When Ni7YLa [R3m, #160] is calculated with r²SCAN+rVV10 (remark: doubtful: it includes the strain energy of another functional's geometry), the Y2Ni7–La2Ni7 mixing energy (R-3m endmembers as reference) is 10.41 meV atom⁻¹.
We ran v2-sregTM on the (100) face of Ga2Zr2Hf [P4/mbm, #127] (slab thickness = 3.6 Å) and found that its work function φ is 3.9 eV.
We ran r²SCAN+rVV10 on the (11-20) face of NiLaO6I [P312, #149] (slab thickness = 10.4 Å) and found that its highest spin moment of any atom is 0.908 μB.
We ran r²SCAN on an ultrathin sheet of Mo2SSe2Te [C2/m, #12] (number of layers: 1) (remark: doubtful) and found that its ionization energy is 5.1 eV.
We ran GGA-PBEsol on the point defect Zn_Ag in AlAg2Y3 [P4/mmm, #123] (substituted fraction x = 1/8) and found that its D(E) averaged from about 0.4 eV below to about 0.4 eV above E_F is 0.769 states/eV per atom.
We ran HSE on the point defect Cu_W⁰ (next to 4 Ag and 8 Al) in Al3CuAg2W2 [P4mm, #99] (pure-element reservoirs, 32-atom supercell) (remark: doubtful: it includes the strain energy of another functional's geometry) and found that its defect formation enthalpy ΔH_f is -1.1 eV.
We ran PET-OMat-S (machine-learned potential) on the point defect Sb_S in Cd3BeS4 [P-43m, #215] (substituted fraction x = 1/16) and found that its energy of substitution is 2.7 eV.
In experiments on MgTiO3 (R-3), the band gap is 3.7 eV (298 K). We ran HISS on MgTiO3 [P-1] and found that its theoretical bandgap is 6.2 eV.
We ran LDA on the (100) face of ZnLiNaO2 [C2/m, #12] (slab thickness = 21.1 Å) and found that its EA is 2.5 eV.
When a slab cut parallel to the (110) plane of InPd2Zr (t ≈ 9 Å, outermost In atoms replaced with Sn) is calculated with r²SCAN, the work function φ is 4.1 eV.
When the point defect v_S⁰ (site 1 of 3) in Ge8S3Se4Te [Cm, #8] (pure-element reservoirs, 48-atom supercell) is calculated with GGA-PBEsol, the defect formation enthalpy ΔH_f is 2.4 eV.
When Al3NiLa3Ge2 [P-62m, #189] is calculated with PBEsol+DMFT, the theoretical bandgap is 0.0 eV.
When the (001) face of α-TeVO4 (slab thickness = 6.0 Å) is calculated with optPBE-vdW, the ionization energy is 4.7 eV.
We ran AM05 on SnGe2 [Cm] (remark: doubtful: the average over energy may be far from the value at the Fermi level itself, and can even change the other way) and found that its D(E) averaged from about 0.4 eV below to about 0.4 eV above E_F is 0.126 states/eV per atom.
We ran r²SCAN on the (110) face of RuTaLiSi [F-43m, #216] (slab thickness = 19.1 Å) and found that its average nearest-neighbor distance ⟨d_NN⟩ is 2.558 Å, its separation of the film's two opposite outermost atomic planes is 19.26 Å and its separation of the closest pair of atoms is 2.446 Å.
We ran optB88-vdW on the point defect S_Se (site 3 of 3) in Ti5Se8 [C2/m, #12] (substituted fraction x = 1/16) and found that its energy of substitution is -0.7 eV.